First-principles data

We ran Hartree-Fock on Zn3Hg2CdSe6 in No. 25 and found that its absorption edge at α = 10 μm⁻¹ is 7.787 eV, its reflectivity at 589 nm is 10.63 %, its refractive index n (λ = 589 nm) is 1.967, its optical constant k at λ = 589 nm is 0.000, its refractive index n (λ = 193 nm) is 2.251 and its optical constant k at λ = 193 nm is 0.000.
When As4Se2S3 in No. 15 (uniaxial [100] strain of -3.6%) is calculated with rev-vdW-DF2, the absorption edge at α = 10 μm⁻¹ is 1.371 eV, the reflectivity at 589 nm is 42.94 %, the refractive index n (λ = 589 nm) is 4.074, the refractive index n (λ = 193 nm) is 1.544 and the optical constant k at λ = 193 nm is 1.855.
When AlSc2CuO5 in No. 156 is calculated with B3LYP, the absorption edge at α = 10 μm⁻¹ is 5.055 eV, the reflectivity at 589 nm is 13.03 %, the refractive index n (λ = 589 nm) is 2.112, the optical constant k at λ = 589 nm is 0.170, the refractive index n (λ = 193 nm) is 2.370 and the optical constant k at λ = 193 nm is 0.461.
When B3 MgTe (uniaxial [111] strain of -1.5%) is calculated with HSE, the absorption edge at α = 10 μm⁻¹ is 4.284 eV, the reflectivity at 589 nm is 16.36 %, the refractive index n (λ = 589 nm) is 2.359, the optical constant k at λ = 589 nm is 0.000, the refractive index n (λ = 193 nm) is 2.037 and the optical constant k at λ = 193 nm is 1.660.
We ran r²SCAN+D3(BJ) on hexagonal CaH2 (unrelaxed symmetry: Cmcm) and found that its absorption edge at α = 10 μm⁻¹ is 2.948 eV, its reflectivity at 589 nm is 16.36 %, its refractive index n (λ = 589 nm) is 2.358, its optical constant k at λ = 589 nm is 0.000, its refractive index n (λ = 193 nm) is 1.354 and its optical constant k at λ = 193 nm is 1.839.
We ran HSE on Hg2Ge2SeO in No. 11 and found that its absorption edge at α = 10 μm⁻¹ is 1.204 eV, its reflectivity at 589 nm is 56.16 %, its refractive index n (λ = 589 nm) is 4.917, its optical constant k at λ = 589 nm is 3.139, its refractive index n (λ = 193 nm) is 1.281 and its optical constant k at λ = 193 nm is 1.782.
We ran r²SCAN on Si2PN3 in No. 4 (lattice fixed to that of Ge2PN3) and found that its absorption edge at α = 10 μm⁻¹ is 2.710 eV, its reflectivity at 589 nm is 25.43 %, its refractive index n (λ = 589 nm) is 3.035, its optical constant k at λ = 589 nm is 0.001, its refractive index n (λ = 193 nm) is 2.124 and its optical constant k at λ = 193 nm is 1.480.
When scheelite HfGeO4 ((110) in-plane biaxial strain of -1.2%) is calculated with GGA-PBEsol, the absorption edge at α = 10 μm⁻¹ is 4.681 eV, the reflectivity at 589 nm is 14.56 %, the refractive index n (λ = 589 nm) is 2.234, the optical constant k at λ = 589 nm is 0.000, the refractive index n (λ = 193 nm) is 2.979 and the optical constant k at λ = 193 nm is 0.714.
When Cs2PbZn2S4 in C2/m (+0.8% biaxial strain in the (001) plane) is calculated with r²SCAN, the absorption edge at α = 10 μm⁻¹ is 3.341 eV, the reflectivity at 589 nm is 19.05 %, the refractive index n (λ = 589 nm) is 2.549, the optical constant k at λ = 589 nm is 0.001, the refractive index n (λ = 193 nm) is 1.747 and the optical constant k at λ = 193 nm is 1.232.
When B6NP5 in No. 25 ((001) in-plane biaxial strain of -1.5%) is calculated with HSE, the absorption edge at α = 10 μm⁻¹ is 4.446 eV, the reflectivity at 589 nm is 23.25 %, the refractive index n (λ = 589 nm) is 2.862, the optical constant k at λ = 589 nm is 0.003, the refractive index n (λ = 193 nm) is 4.179 and the optical constant k at λ = 193 nm is 1.266.
We ran r²SCAN on Zn2Cd2MgO5 in No. 119 ((001) in-plane biaxial strain of -1.6%) and found that its absorption edge at α = 10 μm⁻¹ is 2.603 eV, its reflectivity at 589 nm is 13.06 %, its refractive index n (λ = 589 nm) is 2.050, its optical constant k at λ = 589 nm is 0.360, its refractive index n (λ = 193 nm) is 1.938 and its optical constant k at λ = 193 nm is 0.568.
We ran PBE0-1/3 on AuAgBr4 in No. 12 and found that its absorption edge at α = 10 μm⁻¹ is 2.544 eV, its reflectivity at 589 nm is 23.80 %, its refractive index n (λ = 589 nm) is 2.905, its optical constant k at λ = 589 nm is 0.000, its refractive index n (λ = 193 nm) is 2.028 and its optical constant k at λ = 193 nm is 0.348.
When Kr in No. 166 is calculated with MVS, the absorption edge at α = 10 μm⁻¹ is 9.643 eV, the reflectivity at 589 nm is 2.137 %, the refractive index n (λ = 589 nm) is 1.342, the optical constant k at λ = 589 nm is 0.000, the refractive index n (λ = 193 nm) is 1.412 and the optical constant k at λ = 193 nm is 0.000. When Kr (solid, Fm-3m) is measured, the refractive index is 1.346 (at 546.1 nm, solid at the triple point).
When NaBrF2 in R-3m (-2.4% biaxial strain in the (0001) plane) is calculated with r²SCAN, the absorption edge at α = 10 μm⁻¹ is 5.373 eV, the reflectivity at 589 nm is 6.669 %, the refractive index n (λ = 589 nm) is 1.696, the optical constant k at λ = 589 nm is 0.001, the refractive index n (λ = 193 nm) is 2.684 and the optical constant k at λ = 193 nm is 1.516.
When Pb2HfCaO6 in No. 216 is calculated with GGA-PBEsol, the absorption edge at α = 10 μm⁻¹ is 3.536 eV, the reflectivity at 589 nm is 19.85 %, the refractive index n (λ = 589 nm) is 2.607, the optical constant k at λ = 589 nm is 0.000, the refractive index n (λ = 193 nm) is 2.016 and the optical constant k at λ = 193 nm is 1.441.
We ran HSE on Ta2Mg2O7 in No. 12 (uniaxial [100] strain of -1.5%) and found that its absorption edge at α = 10 μm⁻¹ is 6.106 eV, its reflectivity at 589 nm is 8.901 %, its refractive index n (λ = 589 nm) is 1.850, its optical constant k at λ = 589 nm is 0.000, its refractive index n (λ = 193 nm) is 2.521 and its optical constant k at λ = 193 nm is 0.473.
When Cs2MgCdAg2S4 in C222 (on the lattice of Cs2MgZnAg2S4) is calculated with r²SCAN, the absorption edge at α = 10 μm⁻¹ is 3.552 eV, the reflectivity at 589 nm is 16.15 %, the refractive index n (λ = 589 nm) is 2.344, the optical constant k at λ = 589 nm is 0.000, the refractive index n (λ = 193 nm) is 1.927 and the optical constant k at λ = 193 nm is 1.419.
We ran r²SCAN on SnHgAg2S2Te2 in No. 39 and found that its absorption edge at α = 10 μm⁻¹ is 1.451 eV, its reflectivity at 589 nm is 27.03 %, its refractive index n (λ = 589 nm) is 2.810, its optical constant k at λ = 589 nm is 0.942, its refractive index n (λ = 193 nm) is 1.643 and its optical constant k at λ = 193 nm is 1.827.
When Y3O4At in No. 123 is calculated with LC-ωPBE, the absorption edge at α = 10 μm⁻¹ is 9.462 eV, the reflectivity at 589 nm is 7.713 %, the refractive index n (λ = 589 nm) is 1.769, the optical constant k at λ = 589 nm is 0.000, the refractive index n (λ = 193 nm) is 1.906 and the optical constant k at λ = 193 nm is 0.000.
When LuYH2O2S2 in No. 6 ((001) in-plane biaxial strain of +2.4%) is calculated with DSH, the absorption edge at α = 10 μm⁻¹ is 5.417 eV, the reflectivity at 589 nm is 12.37 %, the refractive index n (λ = 589 nm) is 2.085, the optical constant k at λ = 589 nm is 0.000 and the optical constant k at λ = 193 nm is 0.792.
When Al6In2Sb5As3 in No. 156 is calculated with TASK, the absorption edge at α = 10 μm⁻¹ is 3.030 eV, the reflectivity at 589 nm is 27.39 %, the refractive index n (λ = 589 nm) is 3.193, the optical constant k at λ = 589 nm is 0.081, the refractive index n (λ = 193 nm) is 1.396 and the optical constant k at λ = 193 nm is 2.630.
When Cs4Sn2Cl4IBr3 in Amm2 is calculated with r²SCAN (remark: doubtful: the k-mesh, or the interpolation on it, may be too coarse), the absorption edge at α = 10 μm⁻¹ is 2.086 eV, the reflectivity at 589 nm is 18.85 %, the refractive index n (λ = 589 nm) is 2.406 and the optical constant k at λ = 589 nm is 0.508.
When CaSr2AsPO8 in No. 160 is calculated with GGA-PBEsol, the absorption edge at α = 10 μm⁻¹ is 5.620 eV, the reflectivity at 589 nm is 9.727 %, the refractive index n (λ = 589 nm) is 1.906, the optical constant k at λ = 589 nm is 0.000, the refractive index n (λ = 193 nm) is 2.470 and the optical constant k at λ = 193 nm is 0.556.
When HfO3 in Cmcm (-0.5% biaxial strain in the (010) plane) is calculated with r²SCAN+D3(BJ), the absorption edge at α = 10 μm⁻¹ is 6.339 eV, the reflectivity at 589 nm is 11.38 %, the refractive index n (λ = 589 nm) is 2.018, the optical constant k at λ = 589 nm is 0.000, the refractive index n (λ = 193 nm) is 2.638 and the optical constant k at λ = 193 nm is 0.187.